DFT results

* TaNb2TiN4 (R3m, #160): revPBE V/N 10.7 Å^3/atom
* CdHgSSe (R3m), at 4 GPa: r2SCAN meta-GGA V/N 25.8 Å^3/atom
* SnWO5 (Pmn21), +3% uniaxial strain along [100]: HSE06@PBE computed direct gap E_g,dir 2.918 eV
* CuPt-ordered Ga2AsSb (R3m), -1.5% uniaxial strain along [0001]: PET-MAD-S 1.6 (machine-learned potential) V/N 25.6 Å^3/atom